When an isolated sheet of TaSnSe4 is calculated with DFT (r2SCAN), the E_vac − EF is 5.36 eV.

When an isolated sheet of HfSeTe (both in-plane lattice constants changed by +1.5%) is calculated with DFT-PBEsol, the E_vac − EF is 4.79 eV.

We ran MS2 on an isolated sheet of NbO2 (both in-plane lattice constants changed by +0.5%) and found that its E_vac − EF is 7.03 eV.

When an isolated sheet of CoNiBr4 is calculated with vdW-DF-cx, the E_vac − EF is 5.78 eV.

When an isolated sheet of In2Sb2SeS2Te3 is calculated with DFT (r2SCAN), the E_vac − EF is 5.33 eV.

When an isolated sheet of TiSe2 is calculated with DFT (r2SCAN) (remark: doubtful), the E_vac − EF is 5.42 eV.

When an isolated sheet of WMo3SeTe7 (both in-plane lattice constants changed by +1.5%) is calculated with RPBE (remark: doubtful), the E_vac − EF is 4.40 eV.

When a sheet of NbWS4 (+2% biaxial strain in its plane) is calculated with DFT (LDA), the E_vac − EF is 6.13 eV.